## K$_4$PdAuH$_8$ [No. 12]
r2SCAN+rVV10 results
spin polarization of the current (negative for minority spin): 0.0 %
r.m.s. velocity on the Fermi surface: 3.03 10⁵ m/s
minimum plasma energy ħω_p over all directions: 1.08 eV
ρ × λ: 50.4 10⁻¹⁶ Ω m²
ρλ along the best axis: 34.4 10⁻¹⁶ Ω m²
ρ × λ (worst-case axis): 122.5 10⁻¹⁶ Ω m²